formula & space group & system & theory & remark & energy of formation [eV] \\
\hline
monoclinic Ru₃IrO₈ & C2/m, No. 12 & neutral interstitial B atom, vs. pure elements, 24 atoms/cell & DFT-PBE & - & -0.9 \\
monoclinic ordered Ga₀.₅Al₀.₅As & Cm, No. 8 & neutral As monovacancy (site 1 of 8), vs. pure elements, 32 atoms/cell & DFT-PBEsol & - & 3.1 \\
monoclinic ordered Ge₀.₇₅Si₀.₂₅O₂ & C2, No. 5 & neutral Si on the Ge site (site 1 of 2), vs. pure elements, 24 atoms/cell & MACE-MPA-0 (machine-learned potential) & - & -3.5 \\
monoclinic NbW₃S₅Se₃ & Cm, No. 8 & neutral Se on the S site (site 2 of 5), vs. pure elements, 24 atoms/cell & PET-MAD-S 1.6 (machine-learned potential) & doubtful: it includes the strain energy of another functional's geometry & 0.6 \\
trigonal ordered MoS₀.₅Te₁.₅ & P3m1, No. 156 & neutral Mo monovacancy (next to 3 S and 3 Te), vs. pure elements, 24 atoms/cell & rev-vdW-DF2 & - & 3.7 \\
tetragonal Ti₂Ag & I4/mmm, No. 139 & neutral interstitial N atom, (001) biaxial strain ε = +2%, 27-atom cell, Ti-rich limit & DFT (r2SCAN) & doubtful: it includes the strain energy of another functional's geometry & -2.6 \\
tetragonal NaZnAs & P4/nmm, No. 129 & neutral Na monovacancy, vs. pure elements, 24 atoms/cell & DFT-PBE & doubtful: it includes the strain energy of another functional's geometry & 1.1 \\
Mg3CdZn4O8 & Pm & neutral O vacancy (site 4 of 6), 32-atom cell, from the pure elements & DFT (LDA) & doubtful: it includes the strain energy of another functional's geometry & 4.1 \\
4H-SiC & P63mc & neutral C vacancy (site 1 of 2), 32-atom cell, C-rich & DFT-PBEsol & - & 4.0 \\
monoclinic ordered Si₀.₅Ge₂.₅N₄ & Pm, No. 6 & neutral N monovacancy (site 2 of 8), vs. pure elements, 28 atoms/cell & SevenNet-l3i5+D3(BJ) (machine-learned potential) & - & 1.9 \\
orthorhombic Li₂AgAuO₂ & Fmmm, No. 69 & neutral Ag monovacancy, vs. pure elements, 36 atoms/cell & DFT (r2SCAN) & doubtful: it includes the strain energy of another functional's geometry & 1.1 \\
monoclinic WNbSi₄ & C2/m, No. 12 & neutral W on the Si site (next to 2 Nb, 5 Si and 3 W), vs. pure elements, 36 atoms/cell & DFT-PBEsol & doubtful: it includes the strain energy of another functional's geometry & 2.7 \\
monoclinic HfTaSe₃Te & Pm, No. 6 & neutral Te on the Se site (site 4 of 6), vs. pure elements, 24 atoms/cell & r2SCAN+D3(BJ) & - & 0.9 \\
monoclinic KLaAl₈ & C2/m, No. 12 & neutral Al monovacancy (site 3 of 4), vs. pure elements, 30 atoms/cell & DFT-PBE & - & 0.8 \\
orthorhombic NaOH (sodium hydroxide) & Pbcm, No. 57 & neutral H monovacancy, vs. pure elements, 24 atoms/cell & SevenNet-l3i5 (machine-learned potential) & - & 2.7 \\
monoclinic ordered Cd₀.₄Zn₀.₆Se₀.₂Te₀.₈ & Cm, No. 8 & neutral Te monovacancy (site 4 of 4), vs. pure elements, 30 atoms/cell & PET-OMat-S (machine-learned potential) & - & 2.8 \\